Computed values

Hf0.5Zr0.5O2 (polar orthorhombic, No. 29) doped with Lu and Ta on 6.25% and 6.25% of the cation sites respectively, fully relaxed (zero stress), one Hf14Zr14Lu2Ta2O64 SQS realization, single ferroelectric domain, Voigt axes 1 ∥ long lattice vector and 3 ∥ P counted from fluorite; hybrid DFT (HSE06) (remark: not checked against measurements); stiffness coefficient C11: 355 GPa; stiffness coefficient C22: 407 GPa; stiffness coefficient C33: 398 GPa; stiffness coefficient C23: 130 GPa; stiffness coefficient C13: 102 GPa; stiffness coefficient C12: 136 GPa
an isolated pair of neutral Mg atoms, lowest electronic state found, relative to the separate atoms; scalar-relativistic ωB97M-V (remark: not checked against measurements); two-body interaction energy at 1.4 Å separation: 12.90 eV; two-body interaction energy at 1.5 Å separation: 10.36 eV; two-body interaction energy at 1.6 Å separation: 8.407 eV; two-body interaction energy at 1.8 Å separation: 5.574 eV; two-body interaction energy at 2 Å separation: 3.465 eV; two-body interaction energy at 2.2 Å separation: 2.096 eV
pair of neutral Li and Be atoms in vacuum, lowest-energy state found, with respect to the isolated atoms; scalar-relativistic CCSD(T) (remark: not checked against measurements); two-body interaction energy at 0.6 Å separation: 34.14 eV; two-body interaction energy at 0.7 Å separation: 22.26 eV; two-body interaction energy at 0.8 Å separation: 15.63 eV; two-body interaction energy at 0.9 Å separation: 11.71 eV; two-body interaction energy at 1 Å separation: 9.201 eV; two-body interaction energy at 1.1 Å separation: 7.326 eV
Si-terminated bare CoSi2(111) surface (outermost trilayer Si-Co-Si), surface Si atom (bonded to 3 Co and Si, and to N of the adsorbate; 0.1 Å above the adsorbate-free surface's top heavy atom) beside intact adsorbed N2O, surface concentration Γ = 0.91 nm⁻²; RPBE ΔSCF on r2SCAN+rVV10 geometries (remark: its lab check passed, but had no case like this; at best metastable, as a reacted form is lower); Si 2p3/2 binding energy (referenced to the Fermi level, calibrated to one measured line): 99.58 eV; EB(Si 2p3/2) − EB(substrate Si 2p3/2): 0.08 eV